DFT results

amorphous Si2N2O with 1.7 NH2, 3.4 OH and 3.4 NH per nm², etch step (*NH)2(*O)SiF + HF(g) → (*NH)(*O)SiF2 + *NH2 (HF breaking the Si-N back bond), at the Si that starts bonded to F at 1.59, O at 1.64, N at 1.69 and N at 1.71 Å, whose 1.71 Å bond breaks, 1.18 nm² cell | r2SCAN+rVV10 (remark: its edge-sharing tetrahedra may be unusually reactive; one patch of a glass that a learned potential made; one site of one small amorphous model; the surface is metastable, as it has a lower form) | length of the newly formed Si–F bond in the product 1.58 Å | length of the newly formed N–H bond in the product 1.01 Å